Computed values

crystal, space group, method, electronic density of states at the Fermi level N(EF) [per eV per atom]
VMo2Cr, #123, r2SCAN, 0.47
HfPt5Zn4, #123, r2SCAN, 0.39
Y3MgCo8, #160, r2SCAN, 0.89
Co2Rh2Ir3, #12, r2SCAN, 1.00
Ta4Rh3Pd9, P-6m2, r2SCAN, 0.27
LaMgRhGe2, #119, r2SCAN, 0.35
Y4CuS2, #63, r2SCAN, 0.47
Y6SiAs2S3, #12, r2SCAN, 0.25
CaCoO3, #15, r2SCAN+U, 0.12
CoSi2, Cmce, r2SCAN, 0.22
Nb6SbTe, #200, r2SCAN, 0.41
Cs2Tl3Pb, #15, r2SCAN, 0.35
ZrFeSi, #129, r2SCAN, 0.47
HfIn2, #65, r2SCAN, 0.33
Ca3LaAl8, #160, r2SCAN, 0.42
Y4NiTe2Se, P2/m, r2SCAN+rVV10, 0.51